Computed values

PET-OMat-S (machine-learned potential) gives a neutral vacant Au site in Sr2AuGe3 (Fmmm) (pure-element reservoirs, 24-atom supercell) a formation enthalpy of 1.06 eV.